When a neutral nitrogen vacancy defect (next to 3 Al and 2 Sc) in ScAl2N3 [P-6m2, #187] (48-atom simulation cell, with respect to the elemental phases) is calculated with DFT-LDA (remark: doubtful), the defect formation enthalpy ΔHf is 5.04 eV.
We ran DFT-LDA on a neutral nitrogen vacancy defect (site 1 of 3) in Ti6N5 [C2/m, #12] (N-rich environment, 33 atoms per supercell) (remark: doubtful: it includes the strain energy of another functional's geometry) and found that its defect formation enthalpy ΔHf is 4.76 eV.
When a neutral silicon vacancy defect (site 4 of 6) in Si11C [P-4m2, #115] (Si-rich environment, 48 atoms per supercell) is calculated with AM05 (remark: doubtful: it includes the strain energy of another functional's geometry), the defect formation enthalpy ΔHf is 2.98 eV.
When a neutral aluminum self-interstitial in HfZr3Al2C2 [P3m1, #156] (32-atom simulation cell, with respect to the elemental phases) is calculated with r²SCAN-L, the defect formation enthalpy ΔHf is -1.06 eV.
We ran DFT (PBEsol) on a neutral yttrium-on-palladium antisite (13-fold site) in CaYPd8B2 [P-31m, #162] (36-atom simulation cell, with respect to the elemental phases) and found that its defect formation enthalpy ΔHf is 0.98 eV.
We ran DFT (PBEsol) on a neutral phosphorus vacancy defect (site 3 of 5) in In4Ga2P5As [Cm, #8] (36-atom simulation cell, with respect to the elemental phases) and found that its defect formation enthalpy ΔHf is 2.13 eV.
When neutral hydrogen at an interstitial site in Ru3Sn2S2 [R-3m, #166] (28-atom simulation cell, with respect to the elemental phases) is calculated with MACE-MPA-0 (machine-learned potential), the defect formation enthalpy ΔHf is 0.28 eV.
When a neutral cobalt-on-selenium antisite in CoPSe (cobalt phosphoselenide) [P213, #198] (48-atom simulation cell, with respect to the elemental phases) is calculated with PET-OMat-S (machine-learned potential), the defect formation enthalpy ΔHf is 2.66 eV.
We ran r²SCAN+SOC on a neutral He interstitial in YPdAs [P4/nmm] (24-atom cell, from the pure elements) (remark: doubtful: it includes the strain energy of another functional's geometry) and found that its defect formation enthalpy ΔHf is 1.70 eV.
We ran vdW-DF-cx on neutral hydrogen at an interstitial site in Ca2La3Sn3 [P63/mcm, #193] (32-atom simulation cell, with respect to the elemental phases) (remark: doubtful: it includes the strain energy of another functional's geometry) and found that its defect formation enthalpy ΔHf is -1.12 eV.
When a neutral Ge vacancy in Ca3AuSn3Ge2 [P31m] (27-atom cell, from the pure elements) is calculated with MACE-MPA-0 (machine-learned potential), the defect formation enthalpy ΔHf is 0.45 eV.
When a neutral cadmium-on-mercury antisite (site 2 of 4) in CdHg4S2Se3 [Imm2, #44] (30-atom simulation cell, with respect to the elemental phases) is calculated with PET-OMat-S (machine-learned potential), the defect formation enthalpy ΔHf is -1.02 eV.
When a neutral arsenic vacancy defect in SrCaMgPAs [Cmc21, #36] (60-atom simulation cell, with respect to the elemental phases) is calculated with rev-vdW-DF2 (remark: doubtful: it includes the strain energy of another functional's geometry), the defect formation enthalpy ΔHf is 3.93 eV.
When a neutral palladium vacancy defect (site 4 of 5) in NbPd14Zn [P4/mmm, #123] (32-atom simulation cell, with respect to the elemental phases) is calculated with r2SCAN meta-GGA, the defect formation enthalpy ΔHf is 1.23 eV.
When a neutral Cd vacancy in MgCdZnS3 [Cm] (36-atom cell, from the pure elements) is calculated with HSE06 hybrid DFT (remark: doubtful: it includes the strain energy of another functional's geometry), the defect formation enthalpy ΔHf is 5.13 eV.
We ran r²SCAN+rVV10 on a neutral Mo interstitial in Fr2MoOCl5 [I4mm] (36-atom cell, from the pure elements) and found that its defect formation enthalpy ΔHf is 2.91 eV.
We ran r2SCAN meta-GGA on a neutral Mg-on-Si antisite (3-fold site) in MgLaSi2 [I41/amd] (32-atom cell, from the pure elements) and found that its defect formation enthalpy ΔHf is 0.90 eV.
We ran PET-OMat-S (machine-learned potential) on a neutral iron-on-silicon antisite (site 2 of 4) in La2RuFeSi4 [Amm2, #38] (32-atom simulation cell, with respect to the elemental phases) and found that its defect formation enthalpy ΔHf is 2.19 eV.
We ran PET-OMat-S (machine-learned potential) on a neutral nickel vacancy defect (next to 2 Fe, 2 Mn and 8 Ni) in MnFeNi6 [P4/mmm, #123] (32-atom simulation cell, with respect to the elemental phases) and found that its defect formation enthalpy ΔHf is 1.81 eV.
We ran optPBE-vdW on a neutral Ba vacancy (site 2 of 2) in Ba2NiGe [R3m] (28-atom cell, from the pure elements) (remark: doubtful: it includes the strain energy of another functional's geometry) and found that its defect formation enthalpy ΔHf is 2.01 eV.
We ran r2SCAN meta-GGA on a neutral lithium vacancy defect in Na2LiRhH6 [Fm-3m, #225] (40-atom simulation cell, with respect to the elemental phases) and found that its defect formation enthalpy ΔHf is 3.58 eV.
When a neutral Cu vacancy in RbCuC2 [P42/mmc] (32-atom cell, from the pure elements) is calculated with HSE06 hybrid DFT (remark: doubtful: it includes the strain energy of another functional's geometry), the defect formation enthalpy ΔHf is 3.95 eV.
We ran HSE06 hybrid DFT on a neutral Rh-on-Ru antisite in TaRu2Rh [P4/mmm] (32-atom cell, from the pure elements) (remark: doubtful: it includes the strain energy of another functional's geometry) and found that its defect formation enthalpy ΔHf is -0.78 eV.
When a neutral barium vacancy defect (site 1 of 2) in Ba3ScFe2O9 [P-3m1, #164] (30-atom simulation cell, with respect to the elemental phases) is calculated with OFR2 (remark: doubtful: it includes the strain energy of another functional's geometry), the defect formation enthalpy ΔHf is 8.48 eV.